Simulation summary

Calculations on SnAl<sub>3</sub>KP<sub>4</sub> (P3m1, No. 156) with r2SCAN+rVV10 yield a computed band gap of 1.33 eV.
Calculations on GaMg<sub>6</sub>Ge<sub>2</sub> (P-62m, No. 189) with DFT (r2SCAN) yield a computed band gap of 0.00 eV.